{"compound": "CoCuCa₂O₄", "space_group": "P4/mmm, #123", "method": "r2SCAN+U", "total magnetic moment per atom [μ_B/atom]": 0.00}
{"compound": "Fe3ScO6", "space_group": "R3", "method": "PBE", "E_f [eV atom⁻¹]": -1.79}
{"compound": "EuPt2", "space_group": "Fd-3m", "method": "PBE", "density ρ [g/cm³]": 15.22, "energy above the lowest-energy combination of other phases [meV atom⁻¹]": -188, "atomization energy per atom [eV atom⁻¹]": 5.32, "DOS at EF [per eV per atom]": 1.46}
{"compound": "LuNa₃I₆", "space_group": "C2, #5", "method": "r2SCAN+rVV10", "cell volume per atom [Å3/atom]": 36.7}
{"compound": "VSeI", "space_group": "P2₁/m, #11", "method": "r2SCAN+rVV10", "computed E_gap [eV]": 0.14}
{"compound": "ZrCdF₆", "space_group": "Fm3̄m, #225", "method": "HSE06", "computed lowest direct bandgap [eV]": 8.60}
{"compound": "Cs7Co2Cl6F5", "space_group": "P4/mmm", "method": "r2SCAN", "density ρ [g/cm³]": 4.05, "atomization energy per atom [eV atom⁻¹]": 3.55}
{"compound": "Os₂RaO₆", "space_group": "Fd3̄m, #227", "method": "HSE06", "cell volume per atom [Å3/atom]": 14.2}
{"compound": "OsK₃N₃", "space_group": "Cmcm, #63", "method": "r2SCAN", "total magnetic moment per atom [μ_B/atom]": 0.00}
{"compound": "Mg₂LiKH₆", "space_group": "C2/m, #12", "method": "HSE06", "E_f [eV atom⁻¹]": -0.29}
{"compound": "CuCsCl₃", "space_group": "P2₁/c, #14", "lab value": "CuCsCl3 (hexagonal, P6122): optical gap = 2.2 eV (film, 298 K, direct, UV-Vis Tauc plot)", "method": "r2SCAN+rVV10", "computed E_gap [eV]": 1.35}
{"compound": "UThC₂", "space_group": "I4₁/amd, #141", "method": "r2SCAN", "total magnetic moment per atom [μ_B/atom]": 0.00}
{"compound": "Hf₂SrBa₂O₇", "space_group": "I4/mmm, #139", "method": "r2SCANh", "E_f [eV atom⁻¹]": -3.52}
{"compound": "PtCu₂Cl₆", "space_group": "R3̄, #148", "method": "r2SCAN+rVV10", "E_f [eV atom⁻¹]": -0.71}
{"compound": "LiCaFeF6", "space_group": "P-31c", "method": "r2SCAN+U", "computed E_gap [eV]": 4.05}
{"compound": "LaMn2Ni3", "space_group": "P6/mmm", "method": "r2SCAN", "E_f [eV atom⁻¹]": -0.24}